Calculated properties

formula  case  functional  remark  result
free-standing (001) slab of antipolar orthorhombic (Pbca) Hf0.5Zr0.5O2 with 6 cation layers  indexed on a 10.0 × 5.2 × 5.1 Å cell, Hf and Zr in alternate planes, bare, doped with 1 Ge for Hf per 53 Å² cell, dopants in the outermost cation layer  PBEsol on r2SCAN+rVV10 geometries  not checked against measurements  solution energy (taking up rutile GeO2 and giving off monoclinic HfO2) -0.288 eV per Ge; change on doping in the vacuum-level step (face near the dopants minus far face) 0.21 eV
unsupported 6-cation-layer ZrO2 (-111) slab cleaved from the monoclinic P21/c phase  with 2 H2O taken up on each face, doped with 1 Ge for Zr per 44 Å² cell, dopants in the second cation layer  PBEsol on r2SCAN+rVV10 geometries  not checked against measurements  solution energy (taking up rutile GeO2 and giving off monoclinic ZrO2) 0.882 eV per Ge